At the r²SCAN+rVV10 level, substitutional Se on the P site (SeP) in orthorhombic Mg₂PN₃ (Cmc2₁, orthorhombic) (1 of 6 replaced) shows an energy of substitution of 6.98 eV.